At the PBE level, hexagonal NbMoSe2Te2 [P-6m2] (remark: doubtful) shows a density of states within about 0.4 eV of the Fermi level of 0.479 states/eV per atom.